Calculated properties

GaNiPdSc(110) (F-43m), 6.5 Å thick film by SevenNet-l3i5 (machine-learned potential) => surface formation energy 1.0 J m-2